Computed values

stibnite Sb2S3 [Pnma], (100) surface, ending in S over Sb, from the bulk band edges | HSE06 | ionization energy 5.77 eV
NiGeO3 [R-3], (0001) surface, ending in Ni over 3 O, from the bulk band edges | r2SCAN+U | ionization energy 5.76 eV
AgIn5Te8 [P-42m], (001) surface, ending in half a plane of Ag over 2 Te, from the bulk band edges | r2SCAN+rVV10 | ionization energy 5.25 eV
beta-tellurium(IV) oxide, (001) surface plane, O termination above Te, from the bulk band edges | r2SCAN+rVV10 | ionization energy 5.99 eV
AlGa₃Sb₄ [P4̄3m], (210) surface plane, half a layer of Ga termination above half a layer of Sb, Ga (out of GaAl) and 2 Sb, from the bulk band edges | r2SCAN+rVV10 | ionization energy 4.48 eV
ZnMg₃O₄ [Cmmm], (201) surface plane, ZnMg3O4 termination above ZnMg3O4, from the bulk band edges | r²SCAN | ionization energy 5.32 eV
In₂CuAgTe₂Se₂ [C2], (111̄) surface plane, Se termination above In, from the bulk band edges | HSE06 | ionization energy 5.59 eV
Fe₂Se₃S [Pm], (100) surface plane, Se termination above Fe, from the bulk band edges | r²SCAN | ionization energy 5.68 eV